Calculated properties

[PET-OMat-S (machine-learned potential)] tetragonal titanium molybdenum nitride (Ti2Mo2N3) (space group No. 139) (remark: without LO-TO splitting): maximum zone-center phonon frequency (no LO-TO splitting) = 643 cm⁻¹
[r²SCAN] rhombohedral cadmium magnesium zinc selenide (Cd2Mg2ZnSe5) (space group No. 160) (remark: without LO-TO splitting): maximum zone-center phonon frequency (no LO-TO splitting) = 319 cm⁻¹